DFT results

- scandium(III) telluride (R-3c): LAK (remark: doubtful: it includes the strain energy of another functional's geometry) formation energy -1.25 eV per atom
- MgY3Pd2CuAl2 (1 1 0) surface (Amm2), 5.7-Å-thick slab: PBEsol surface energy 1.48 J/m²
- In4Ga4Se7Te (P1), neutral In vacancy (site 2 of 4), 32-atom cell: LDA computed gap between filled and empty levels 0.000 eV
- Sn4SeTe3 (P2/c), neutral Te-on-Se antisite, 32-atom cell: M06-SX (remark: doubtful: the cells may differ in a second way, such as a distortion that only some of them made, so their differences needn't come from the stated change) computed widest gap near the Fermi level 0.259 eV, computed gap between filled and empty levels 0.259 eV
- BaSrMgIn (F-43m), (110) surface, 5.8 Å film: vdW-DF work function 1.37 eV
- CaIr4Zn8 (I4/mmm): PET-OMat-S (machine-learned potential) shear modulus (Hill average) 55.32 GPa, Young's modulus (Hill average) 143.9 GPa, elastic constant C11 224.8 GPa, elastic constant C12 35.62 GPa, elastic constant C13 79.82 GPa, elastic constant C33 255.0 GPa
- alpha-tin monoxide (P4/nmm), Co_Sn, site fraction 1/16: rVV10 (remark: doubtful: the run may have ended in a false, metastable or unconverged electronic or spin state) substitution energy 1.90 eV
- ScHf3Al8 (Cm), Ga_Al (site 2 of 4), site fraction 1/24: optB88-vdW (remark: doubtful: it includes the strain energy of another functional's geometry) substitution energy 0.17 eV
- Cs2In2As2O (0 1 0) surface (C2/m), 6.5-Å-thick slab: PBEsol computed band gap 0.78 eV
- NbCo4Ni (F-43m), V_Ni^0, 24-atom supercell: HISS density of states within about 0.4 eV of the Fermi level 0.260 states/eV per atom, spin polarisation near the Fermi level 1.51 %, net spin moment of the cell 25.98 μB, largest spin moment on one atom 2.028 μB
- Zr2NiSi3 (Fmmm), neutral Zr vacancy (next to 2 Ni and 10 Si), 24-atom cell, from the pure elements: MS-PBEl (remark: doubtful: it includes the strain energy of another functional's geometry) formation energy 3.87 eV
- Ti3Ir (0 1 0) surface (Immm), 8.8-Å-thick slab: HSE03 density of states within about 0.2 eV of the Fermi level 0.904 states/eV per atom
- Mn2Al3Cd9 (C2): PBEsol density of states within about 0.4 eV of the Fermi level 0.498 states/eV per atom, spin polarisation near the Fermi level -37.95 %, largest spin moment on one atom 2.740 μB, energy of mixing from MnAl6 and MnCd6 in the Cmcm structure 83.27 meV/atom
- SrMg2As2 (P-3m1): BEEF-vdW volume 25.7 Å³ per atom
- Co3Si2 (10-10) surface (P-3m1), 9.7-Å-thick slab: HSE06 (remark: doubtful: it includes the strain energy of another functional's geometry) surface energy 3.25 J/m²
- CuHgF5 (C2/m): HSE06 (remark: doubtful) computed widest gap near the Fermi level 2.352 eV